First-principles data

crystal & space group & case & method & remark & result \\
\hline
the gas-phase dissociation PtCl2(cod)⁺ → PtCl2⁺ + cod & - & cod: 1,5-cyclooctadiene & ωB97M-V//ωB97X-D3(BJ) & not checked against measurements & dissociation energy at 0 K 5.05 eV \\
In vacancy near the interface of HfO2 on In-terminated InAs(001) & - & 3.5 Å into the InAs from interface 2, the lower cation-terminated (001) face of InAs against HfO2, at a site bonded to 4 As & TASK & one site in one model; one charge is only metastable; the defect moves or rebonds away from this site; the same calculation in HSE06 missed its lab check & ε(+1/0) − E_VBM, InAs 1.07 eV \\
N diffusion along a Σ9 symmetric tilt grain boundary in bcc Ta with (114) boundary plane and [1-10] tilt axis & - & - & r2SCAN & this method missed its lab check & segregation energy relative to the most stable site in bulk Ta (negative = favourable) -0.50 eV \\
reaction Mo((CH3)3CN)2(N(CH3)2)2* → Mo((CH3)3CN)2(N(CH3)2)* + N(CH3)2* on Mo(321) precovered with 5.4 Al per nm² & - & slab area 1.67 × 10⁻¹⁴ cm² per cell & rev-vdW-DF2 & - & Mo-N bond length in the transition state (breaking bond) 2.92 Å; magnitude of the imaginary frequency at the transition state in the rigid-slab approximation 78 cm-1; net QTAIM charge on the adsorbate in the transition state -2.07 e; ZPE correction to the forward barrier -0.04 eV \\
one adsorbed tin atom at a step with a triangular microfacet (B type) on the (0001) surface of titanium & - & - & r²SCAN+rVV10 & this method missed its lab check on metal adatoms; the adatom is metastable, as it's lower once it enters or rearranges the surface & adsorption energy at the base of the step, with respect to an isolated atom (negative means binding) -5.080 eV \\
HfC (hafnium carbide) & Fm-3m & substitutional manganese impurity at the carbon site, rich limits set by the pure elements or spontaneous vacancies, ignoring other compounds & PBEsol on r²SCAN geometries & not checked against measurements & dissolution energy of Mn from bulk Mn (Hf-rich) 5.23 eV; dissolution energy of Mn from bulk Mn (C-rich) 6.45 eV \\
a shorted capacitor of polar (Pca21) Hf0.5Zr0.5O2 (111) between Rh(111) electrodes & - & 6 cation planes thick, ordered alloy, fcc Rh strained to fit the film, abrupt single-domain model, polarization counted from cubic fluorite, with 1/2 O removed and 1/2 F added for each outermost cation at its top interface, polarized away from the top interface, at the interface that the polarization points toward & r²SCAN+rVV10 & not checked against measurements & film–electrode spacing, measured from the outermost cations to the first electrode plane 2.73 Å; first-layer buckling of the electrode 0.17 Å; areal charge density σ of the nearer electrode half from Bader analysis -1.21 e/nm²; mean Bader charge on the outermost oxygen atoms of the film -1.25 e; maximum vertical offset Δz of the film's O from its outermost cations (positive toward the electrode) 0.77 Å \\
zinc-blende InP & F-43m & P on In's site next to P on In's site, charge -2, C1 symmetry, local vibrational mode: the highest of 10 found about its light atoms, shared by the defect's P and P & r2SCAN & further local modes may be missing & harmonic vibrational frequency 492 cm-1; harmonic mode frequency ω (64-site supercell, Brillouin zone sampled at one point) 496 cm-1 \\
TiSi2 (titanium disilicide) & #70 & interstitial Cr (Cr_i) diffusion, c > b > a & r2SCAN & not checked against measurements; a lower path may be missing & migration energy along [1-10] 0.55 eV; activation energy for migration in three dimensions 0.58 eV; formation energy of the highest transition state for Cr migration, referenced to bulk Cr 3.54 eV \\
amorphous multicomponent oxide with In, Ga and Zn cations in a mole ratio of 1:3:6 & - & Zn atom (bonded to 4 O; 3.42 Å from the defect) at an O vacancy with one H 4.0 Å away (charge -1; as H on metal; the missing O was bonded to 2 Ga and 2 Zn; the metals nearest to the vacant site are Ga at 1.3 Å, Zn at 1.8 Å, Zn at 2.0 Å, Zn at 3.1 Å and Ga at 3.6 Å) & r2SCAN & not checked against measurements; a learned potential made the glass; metals trap two of the electrons, and in HSE06 such forms are almost never as stable as charge +1; includes a lasting rearrangement of the glass; without the cell's charged background, about 0.2 eV higher per unit of positive charge; with the core hole its sign may differ & initial-state Zn 1s core-level shift (CLS) from the mean Zn binding energy in the defect-free film -0.12 eV; defect-induced initial-state shift in the Zn 1s binding energy of the same atom -0.04 eV \\
CH2NH(a) → CHNH(a) + H(a) on the Al-terminated (100) face of NiAl & - & - & rev-vdW-DF2 & not checked against measurements & reaction energy with each species adsorbed separately -0.24 eV \\
elemental silicon-I & - & In-Au pair (In_Si–Au_Si), charge +1, spin 1/2, about Cs symmetry, nucleus: Si with 4 Si at 2.35 to 2.36 Å, 3.73 Å from the atom with the most spin, mean of 2 alike & PBEsol on HSE06 geometries & the isotropic part lacks core polarization & isotropic hyperfine constant a(²⁹Si) -11.1 MHz; anisotropic ²⁹Si hyperfine constant b (A∥ = a + 2b) -3.50 MHz \\
O2 adsorbed on Rh(211) precovered with 1.7 (MeCp) per nm² & - & 1.78 nm² cell & r²SCAN+rVV10//rev-vdW-DF2 & the same calculation in rev-vdW-DF2 missed its lab check on clean surfaces; the layer rearranges into a lower form than its reference; it may split as it lands; the slab's lower magnetic state isn't used & E_ads (negative if bound) -2.32 eV \\
h-boron nitride & #194 & Si-Al pair (Si_B–Al_B), at the measured lattice, charge -1, atom: Al with 4 N at 1.74 to 2.09 Å, part of the defect & PBEsol ΔSCF on r²SCAN geometries & such values missed their lab check, which had only other elements & Al 2p XPS chemical shift vs. Al on the B site (q = 0) -0.57 eV \\
amorphous In-Ga oxide (In:Ga = 1:5) & - & O atom (neighbours Ga at 1.95 Å (which has 5 O), Ga at 2.01 Å (6 O), In at 2.07 Å (5 O), Ga at 2.26 Å (4 O); 2.57 Å from the defect) at interstitial H (charge -1; as H on metal; nearest metals Ga at 1.6 Å, In at 2.1 Å, Ga at 3.0 Å, Ga at 3.0 Å and Ga at 3.3 Å) & LAK ΔSCF on r²SCAN geometries & not checked against measurements; a learned potential made the glass; usually not the lowest form at this charge; without the cell's charged background, about 0.2 eV higher per unit of positive charge & O 1s core-level binding energy shift relative to the O average in the defect-free film -0.92 eV \\
Mg/Nb(110), single adatom at a close-packed step & - & - & transition-state theory on RPBE with PBEsol's prefactor & the same calculation in r2SCAN+rVV10 missed its lab check on barriers; the slab's magnetism may be an artefact; the prefactor is assumed, and may be tenfold off & single-path rate of adatom descent at the step via atomic exchange at 25 °C 5.3e-05 s⁻¹; single-path rate of adatom descent at the step via atomic exchange at 100 °C 0.11 s⁻¹; single-path rate of adatom descent at the step via atomic exchange at 250 °C 660 s⁻¹; single-path rate of adatom descent at the step via atomic exchange at 400 °C 82000 s⁻¹ \\
Mg_Al–V_N complex at the 180° (11-20) domain wall in wurtzite AlN & - & inversion domain boundary of armchair type, boundary area per complex 107 Å², charge state +2, constituents at (0.333, 0.667, 0) and (-0.333, 0.333, 0) in the nonpolar reference structure & PBEsol on r²SCAN+rVV10 geometries & not checked against measurements; uncorrected for its images' field, which can attract the wall & binding energy of the defect to the domain wall, positive for attraction 0.323 eV; defect energy offset between the two domains, magnitude 0.000 eV \\
reaction Co(Me-amd)2(g) + 8/3 O3(g) → Co(s) + 4 CO2(g) + 4 HCN(g) + 7 H2(g) & - & Me-amd: N,N'-dimethylacetamidinate & r²SCAN+rVV10//rev-vdW-DF2 & this method missed its lab check, putting depositions too far uphill & electronic contribution to the reaction energy -12.88 eV; Gibbs free energy change at 200 °C for gaseous reactants and products each at 1 bar -21.49 eV; Gibbs free energy change at 300 °C for gaseous reactants and products each at 1 bar -22.96 eV; Gibbs free energy change at 400 °C for gaseous reactants and products each at 1 bar -24.44 eV \\
zinc-blende GaP & F-43m & Ag on Ga's site, net spin 2 μB at charge 0 and 1 μB at charge -1 & HISS & the spin is unsure; such barriers missed their lab check, and real ones can be far lower & Marcus-theory energy barrier to hole capture, initial charge -1 0.27 eV \\
A-lanthanum sesquioxide & - & vanadium incorporated on the La sublattice, M_tot = 0 μ_B at q = +2, M_tot = 1 μ_B at q = +1 & r2SCAN & such values missed their lab check & emission linewidth at 0 K for electron capture by the +2 charge state 0.50 eV \\
amorphous InGaO_x (In/Ga = 1/2) & - & O atom (bonded to 3 In and 1 Ga; 2.70 Å from the defect) at an O vacancy holding one H (charge -1; as H on metal; the missing O was bonded to 3 In and 1 Ga; nearest metals Ga at 1.8 Å, In at 2.2 Å, In at 2.4 Å, In at 2.7 Å and Ga at 2.8 Å) & r2SCAN & such values missed their lab check; a learned potential made the glass; metals trap two of the electrons, and in HSE06 such forms are almost never as stable as charge +1; includes a lasting rearrangement of the glass; the sign means little, as η is near 1 & ¹⁷O quadrupole coupling constant (C_Q) -1.69 MHz; asymmetry ηQ of the quadrupole coupling tensor 0.96 \\
amorphous GaZnO_x (Ga/Zn = 1/1) & - & O atom (bonded to 2 Ga and 1 Zn; 2.94 Å from the defect) at an O vacancy (charge 0; the missing O was bonded to 1 Ga and 3 Zn; nearest metals Zn at 1.6 Å, Ga at 1.6 Å, Zn at 1.8 Å, Ga at 3.0 Å and Zn at 3.0 Å) & r2SCAN & such values missed their lab check; a learned potential made the glass & ¹⁷O quadrupole coupling constant (C_Q) 5.65 MHz; asymmetry ηQ of the quadrupole coupling tensor 0.88 \\
interstitial H in amorphous In-Si-Zn oxide (In:Si:Zn = 3:1:2) & - & charge -1, with H bonded to Zn at 1.65 Å, In at 1.79 Å, and 2.40 Å from the nearest O & r2SCAN & a learned potential made the glass; this method's wavenumbers just missed their lab check & highest harmonic wavenumber of H 1885 cm-1; QTAIM charge of H -0.43 e \\
RuF5* → RuF4* + F* over Al-terminated RuAl(100) in the presence of 2.8 CH3CH(CH2)CH3 per nm² & - & slab area 1.07 × 10⁻¹⁴ cm² per cell & optB88-vdW//rev-vdW-DF2 & the same calculation in rev-vdW-DF2 missed its lab check on clean surfaces' barriers & transition-state energy relative to that on the clean surface, both referenced to the gas phase 0.35 eV \\
clean β-Ga2O3(010) & - & ordered monolayer of the phosphonic acid C12H27O3P (R-PO(OH)2 → RPO3H* + H*, R = dodecyl, H* on a surface anion) & BEEF-vdW on rev-vdW-DF2 geometries & this kind of calculation missed its lab check; at one density or more, protons moved, so the layer isn't quite the equation's product; at one density or more, includes a rearrangement of the surface & energetically most favorable coverage on a per-molecule basis (out of 1.46, 2.91 and 4.37) 1.46 molecules/nm² \\
H interstitial in an amorphous Sn-Zn mixed oxide (Sn:Zn = 1:1 by moles of metal) & - & 155-atom cell, configuration 5 & DD-PBE0 + transition-state theory with r²SCAN prefactors & a learned potential made the glass; the activation energy is too high, to judge by measurements on In-Ga-Zn oxides & activation energy for defect diffusion (charge +1, 100–400 °C) 1.18 eV; lg(D0 / cm² s⁻¹), charge state +1, Arrhenius fit over 100–400 °C -1.8 \\
monoclinic HfO2(-111) hydroxylated to 2.3 bridged and 2.3 terminal OH groups/nm² & - & surface Hf atom (bonded to 6 O, and to C of the adsorbate; 1.6 Å below the adsorbate-free surface's top heavy atom) beside the adsorbed product of the step O-H* + AlMe3 → O-AlMe2* + CH4, at a coverage of 0.76/nm² & PBEsol ΔSCF on r²SCAN+rVV10 geometries & its lab check passed, but had no case like this; the product may have lower forms; less sure for a transition metal in a compound & Hf 4f7/2 BE shift from the substrate signal 0.20 eV \\
interstitial H near SiO2 on Si-strained Si0.5Ge0.5(001) & - & depth of 1.1 Å in amorphous SiO2 from interface 2, 2 Si neighbor(s) in charge state +1, 1 Si neighbor(s) in charge state -1 & HSE06 & one site in one model; its rebonding leaves an atom further out short of a bond; its depth differs with its charge; this method missed its lab check & ε(+1/0) − E_VBM, Si0.5Ge0.5 0.17 eV; conduction band minimum of Si0.5Ge0.5 minus the (+1/0) charge transition level 0.57 eV; defect level (+1/0) above EV of a-SiO2 4.78 eV; Ec − E(+1/0), amorphous SiO2 2.70 eV; ε(0/-1) − E_VBM, Si0.5Ge0.5 0.27 eV; conduction band minimum of Si0.5Ge0.5 minus the (0/-1) charge transition level 0.47 eV \\
AlN(10-10), with one NH2 on each top Al and one H on each top N, after replacing 2.2 NH2 per nm² by Br & - & 0.93 nm² cell & HSE06//r²SCAN+rVV10 & - & ΔE_vac vs. the unmodified surface (referenced to the potential deep in the slab) 0.97 eV \\
orthorhombic Hf0.5Zr0.5O2 thin film between (111)-oriented TiN electrodes, with 5.6 additional oxygen atoms per square nanometer & - & Ti atom (bonded to 3 N at 2.03 to 2.08 Å, 1 O at 2.37 Å and 1 Si at 2.54 Å; bonded to the added Si; in the electrode's outer plane that the polarization points towards) at Si on Hf's site (2.0 Å into the orthorhombic Hf0.5Zr0.5O2 from the electrode's outer plane that the polarization points towards) in a stack & r2SCAN & one small model of the interface; the oxide has a head-to-head domain wall; includes a wider rearrangement of the stack; atoms move off their sites & ground-state net Bader charge on the titanium atom 1.49 e \\
rutile tin(IV) oxide & #136 & Zn-Sb pair (Zn_Sn–Sb_Sn), charge 0, spin 1/2, about Cs symmetry, nucleus: Sn with 6 O at 2.00 to 2.13 Å, 2.13 Å from the atom with the most spin & DD-PBE0 on HSE06 geometries & - & integrated spin magnetization in the atom's Voronoi volume -0.006 electrons \\
aqueous deprotonation step [Ru(SO4)2(H2O)4]⁻ → [Ru(SO4)2(OH)(H2O)3]²⁻ + H⁺ & - & ligand, in any protonation state: sulfate & PBE0-D3(BJ)/SMD//B3LYP-D4 with 12 explicit outer waters & the same calculation in ωB97M-V/SMD missed its lab check; the method's mean absolute error on like measurements is 2.2 log units & acid ionization constant (pK_a) at 25 °C 5.9 \\